Calculated properties

Formula & Space group & lab value & Functional & Remark & Result \\
\hline
orthorhombic Zn₅CdSe₃S₃ & Pmm2, orthorhombic & - & hybrid DFT (HSE06) & - & computed smallest direct gap 2.12 eV; density ρ 4.79 g/cc; formation energy with respect to competing phases 26 meV per atom \\
hexagonal SnGeTe₂ & P6₃mc, hexagonal & - & hybrid DFT (HSE06) & - & computed smallest direct gap 1.01 eV \\
hexagonal CeOCl₂ & P6₃/mmc, hexagonal & - & HSE06+D3 & - & computed smallest direct gap 2.69 eV; computed band gap in the presence of spin-orbit coupling 2.43 eV; density ρ 4.65 g/cc; formation energy with respect to competing phases 78 meV per atom \\
hexagonal ZnKAs & P6₃/mmc, hexagonal & - & hybrid DFT (HSE06) & - & computed smallest direct gap 1.08 eV; density ρ 3.71 g/cc; formation energy with respect to competing phases -91 meV per atom \\
orthorhombic HfGeS₃ & Pnma, orthorhombic & - & hybrid DFT (HSE06) & - & computed smallest direct gap 1.79 eV \\
Zn2GaO2N & P63mc & - & hybrid DFT (HSE06) & - & computed smallest direct gap 2.46 eV; computed band gap in the presence of spin-orbit coupling 2.45 eV; density ρ 5.82 g/cc; formation energy with respect to competing phases 4 meV per atom \\
K2CdSnTeSeS2 & Cm & - & hybrid DFT (HSE06) & - & computed smallest direct gap 2.75 eV; computed band gap in the presence of spin-orbit coupling 2.67 eV; density ρ 4.03 g/cc; formation energy with respect to competing phases 32 meV per atom \\
monoclinic ErLi₂RbBr₄Cl₂ & C2, monoclinic & - & hybrid DFT (HSE06) & 4f levels left out & computed smallest direct gap 6.10 eV; computed band gap in the presence of spin-orbit coupling 5.86 eV \\
AgScSe2 & P-3m1 & - & hybrid DFT (HSE06) & - & computed smallest direct gap 2.21 eV \\
cubic Zr₃HfO₈ & P4̄3m, cubic & - & hybrid DFT (HSE06) & - & computed smallest direct gap 5.82 eV \\
orthorhombic HfAl₂O₅ & Cmcm, orthorhombic & - & DFT (r2SCAN) & - & computed smallest direct gap 5.82 eV \\
ZnCl2 & Ibam & ZnCl2 (tetragonal): density 2.91 g/cm³ (298 K) & HSE06+D3 & - & computed smallest direct gap 5.68 eV; density ρ 2.94 g/cc; formation energy with respect to competing phases 45 meV per atom \\
monoclinic Os₃P₃Te₂Se & P2₁/c, monoclinic & - & hybrid DFT (HSE06) & - & computed smallest direct gap 2.14 eV \\
KHgCl3 & Pnma & - & hybrid DFT (HSE06) & - & computed smallest direct gap 3.83 eV \\
BaO & P63/mmc & BaO (NaCl type, Fm-3m): smallest direct gap 3.98 eV (single crystal, 2 K, direct gap at X point) & DFT (r2SCAN) & - & computed smallest direct gap 2.53 eV \\
SrErAl3SiO3N4 & P63mc & - & hybrid DFT (HSE06) & 4f levels left out & computed smallest direct gap 3.56 eV \\